First-principles data

tetragonal Sn2ZrTiO6 (P4mm, No. 99) | MACE-MPA-0 (machine-learned potential) (remark: doubtful: it relaxed to a cell whose proportions differ from the given one's by over 8%) | lowest Γ-point phonon frequency excluding acoustic modes (imaginary reported as negative): -25.98 cm⁻¹
tetragonal Cu2PbGeS4 (I-4, No. 82), +1.2% biaxial strain parallel to (001) | PET-MAD-S 1.6 (machine-learned potential) | lowest Γ-point phonon frequency excluding acoustic modes (imaginary reported as negative): 34.47 cm⁻¹
cubic CeOSe (F-43m, No. 216) | DFT (PBEsol) | lowest Γ-point phonon frequency excluding acoustic modes (imaginary reported as negative): 58.53 cm⁻¹
InGaP2 (P3m1), -1.6% biaxial strain in the (0001) plane | GFN1-xTB (tight binding) | lowest Γ-point phonon frequency excluding acoustic modes (imaginary reported as negative): 52.06 cm⁻¹